Calculated properties

compound; space group; case; method; remark; result
tetragonal CoGa2; P4/mmm, #123; -; GGA-PBE; -; "D(E) averaged from about 0.2 eV below to about 0.2 eV above EF 0.450 states/eV per atom; mean Fermi speed 5.076 10⁵ m/s"
monoclinic Ti6CN5(010) surface; C2/m, #12; 13.6 Å film; r²SCAN; -; D(E) averaged from about 0.2 eV below to about 0.2 eV above EF 0.380 states/eV per atom
orthorhombic Ta2VC3(001) surface; Immm, #71; 18.6 Å film; DFT-LDA; -; D(E) averaged from about 0.2 eV below to about 0.2 eV above EF 0.541 states/eV per atom
4H-silver(0001) surface; -; 11.7 Å film; PBE+D2; -; D(E) averaged from about 0.2 eV below to about 0.2 eV above EF 0.285 states/eV per atom
Fe2CoNi; P4/mmm; (110) surface, 3.4 Å film; GGA-PBE; -; "D(E) averaged from about 0.2 eV below to about 0.2 eV above EF 1.251 states/eV per atom; spin polarization ratio near the Fermi energy -66.03 %; largest single-site spin moment (m_max) 2.818 μB"
face-centered cubic gold(111) surface; -; 4.7 Å film; GGA-PBE; doubtful; D(E) averaged from about 0.2 eV below to about 0.2 eV above EF 0.313 states/eV per atom
orthorhombic La2Ni2Ga3Al(100) surface; Cmmm, #65; 6.4 Å film; r²SCAN; -; D(E) averaged from about 0.2 eV below to about 0.2 eV above EF 0.833 states/eV per atom
TaTiSi2; -; (100)-oriented slab, about 7 Å thick (on the ordered crystal's own axes), with Nb for the outermost Ti; GGA-PBEsol; -; D(E) averaged from about 0.2 eV below to about 0.2 eV above EF 0.750 states/eV per atom
L12 ScIn3(111) surface; -; 7.7 Å film; r²SCAN; doubtful; D(E) averaged from about 0.2 eV below to about 0.2 eV above EF 0.612 states/eV per atom
Sr; -; (311) film, about 8 Å thick; DFT-LDA; -; D(E) averaged from about 0.2 eV below to about 0.2 eV above EF 1.438 states/eV per atom
WGeSi; I4mm; (110) surface, 6.9 Å film; vdW-DF; doubtful; D(E) averaged from about 0.2 eV below to about 0.2 eV above EF 0.599 states/eV per atom
IrTe2; C2/m; (110) surface, 9.3 Å film; GGA-PBEsol; -; D(E) averaged from about 0.2 eV below to about 0.2 eV above EF 0.546 states/eV per atom